DFT results

crystal & system & functional & remark & mean segregation energy E$_{seg}$ per solute atom referenced to the lowest-energy site in bulk CoSi$_2$ (negative = favorable) [eV] \\
\hline
O at the asymmetric 61.9° grain boundary (1 -5 5)/(-7 -1 1) (Σ17) in fluorite CoSi2 & lowest arrangement found, 3.96 solute atoms per nm² & r²SCAN & not checked against measurements; the solute changed the boundary's structure; a lower structure may exist & -1.83 \\